At the r2SCAN+rVV10 level, Ba2PCl(10-14) (R-3m) with a TiH2(112) (I4/mmm) overlayer, lattice match 2 (remark: this method failed a lab check: work of separation) shows a work per unit area to separate the interface into two free surfaces of 1.45 J m-2. At the r2SCAN+rVV10 level, NiSi(011) (Pnma) with a TiGe2(111) (Fddd) overlayer shows a work per unit area to separate the interface into two free surfaces of 2.40 J m-2, a minimum interfacial distance of 2.27 Å and a V_CPD of -0.308 eV. At the r2SCAN+rVV10 level, YNiBi(100) (F-43m) with a Ca4P2O(001) (I4/mmm) overlayer shows a work per unit area to separate the interface into two free surfaces of 1.73 J m-2, a minimum interfacial distance of 2.53 Å and an interface dipole Δ of -1.62 eV. At the r2SCAN+rVV10 level, BaSnO3(110) (Pm-3m) with an Ag2SeO4(011) (Fddd) overlayer shows a work per unit area to separate the interface into two free surfaces of 1.44 J m-2, a minimum interfacial distance of 2.28 Å and an interface dipole Δ of -0.316 eV. According to r2SCAN+rVV10, Nb(110) (Im-3m) with a Ni3S2(01-12) (R32) overlayer has a work per unit area to separate the interface into two free surfaces of 3.68 J m-2, a minimum interfacial distance of 2.46 Å and a V_CPD of 0.380 eV. At the r2SCAN+rVV10 level, Pnma TcP3(100) on Pn-3m Cu2O(111) shows a work per unit area to separate the interface into two free surfaces of 1.91 J m-2, a minimum interfacial distance of 2.23 Å and an interface dipole Δ of 0.0885 eV. According to r2SCAN+rVV10, CdCN2(11-20) (R-3m) with a ZnO(11-20) (P6_3mc) overlayer has a work per unit area to separate the interface into two free surfaces of 0.857 J m-2, a minimum interfacial distance of 2.04 Å and an interface dipole Δ of 1.52 eV. According to r2SCAN+rVV10, InP(110) (F-43m) with a BaTe(100) (Fm-3m) overlayer has a work per unit area to separate the interface into two free surfaces of 0.374 J m-2, a minimum interfacial distance of 3.04 Å and an interface dipole Δ of -1.08 eV. At the r2SCAN+rVV10 level, Ge4As2Te7(0001) (R-3m) with a TiN(100) (Fm-3m) overlayer (remark: this method failed a lab check: work of separation) shows a work per unit area to separate the interface into two free surfaces of 0.690 J m-2. According to r2SCAN+rVV10, P63/mmc Zr(0001) on Fd-3m MgCu2(111) has a work per unit area to separate the interface into two free surfaces of 3.47 J m-2, a minimum interfacial distance of 2.56 Å and a V_CPD of -0.109 eV. At the r2SCAN+rVV10 level, BaSiO3(001) (P2_12_12_1) with a Cu2HgSiTe4(110) (I-42m) overlayer shows a work per unit area to separate the interface into two free surfaces of 0.458 J m-2, a minimum interfacial distance of 1.91 Å and an interface dipole Δ of 1.56 eV. At the r2SCAN+rVV10 level, Li3NbO4(100) (I-43m) with a ZrO2(001) (P4_2/nmc) overlayer shows a work per unit area to separate the interface into two free surfaces of 1.03 J m-2, a minimum interfacial distance of 1.88 Å and an interface dipole Δ of 1.92 eV.